Task: estimate the r2SCAN+rVV10 result for AgSbO7Se2 (space group #63).
Answer: in-plane electron effective mass 1.4 m_e, density-of-states mass of conduction electrons 2.0 m_e, Nc at 300 K 7.3e+19 cm⁻³, spacing of the two lowest CBs 0.00 eV, hole effective mass mh* 4.9 m_e and effective mass of holes within the layers 5.5 m_e

Q: What does r2SCAN+rVV10 give for C10H8CdCl2N2 (space group #50)?
A: The in-plane electron effective mass is 3.8 m_e, the density-of-states mass of conduction electrons is 6.2 m_e, the Nc at 300 K is 3.9e+20 cm⁻³, the spacing of the two lowest CBs is 0.00 eV, the hole effective mass mh* is 2.5 m_e and the effective mass of holes within the layers is 1.7 m_e.